r2SCAN+U predicts that Ba₂CrTaO₆ (barium chromium tantalum oxide) in Fm-3m has a per-atom electron population of the occupied O(2p) states of 5.1 and a VBM-referenced center of mass of the occupied O 2p partial DOS of -2.71 eV.
DFT (r2SCAN) gives La2Rh3Bi2 in I213 an EFG V_zz (Bi) of -44.7 ×10²¹ V/m², an EFG asymmetry parameter η at the Bi site of 0.00, a Bi quadrupolar coupling constant C_Q (absolute value) of 456 MHz and a position of the highest-frequency peak in the bismuth NQR spectrum of 76.0 MHz.